When Hf-substituted InGaZnO$_4$ (R3m, 11.1% of the Zn sublattice, 1.4×10²¹ cm⁻³) (crystal with Ga and Zn in separate layers, periodic array of neutral dopants, at the undoped r2SCAN lattice, no spin-orbit coupling) is calculated with HSE06 on r2SCAN geometries (remark: not checked against measurements), the electron Fermi energy (E$_F$ − E$_c$) from the unperturbed host band structure at the same carrier concentration is 1.896 eV and the g(E$_F$) of the undoped host in the rigid-band model at equal electron concentration is 3e+21 per eV per cm³.

When Ge:As (Fd-3m, [As] = 3.4×10²⁰ cm⁻³, 0.781% of Ge sites) (periodic array of neutral dopants, at the undoped r2SCAN lattice, no spin-orbit coupling, conduction band edge taken at L) is calculated with LAK on r2SCAN geometries (remark: not checked against measurements; the sampled k-points may miss some valleys), the Fermi energy measured from the bottom of the conduction band in the dopant-free host with as many added electrons and a uniform neutralizing background is 0.271 eV.